formula & symmetry & case & method & remark & E$_{seg}$ per Cl atom (bulk → relaxed cleavage surface, negative values weaken cohesion) [eV] & change in relaxed work of separation ΔW$_{sep}$/W$_{sep}$,0 relative to the pure crystal [%] & energy per unit cross-sectional area to cleave into two relaxed surfaces [J/m^2] \\
\hline
titanium nitride & Fm-3m & cleavage along a (100) plane doped with Cl at N sites, Cl at 2.79 atoms per nm² = 1 per 4 primitive cells of the plane, no net charge, fracture between atomic planes spaced 2.12 Å, Ti+N-terminated on both sides & PBEsol on rescaled r2SCAN geometries & not checked against measurements & -4.30 & -65.4 & 1.031 \\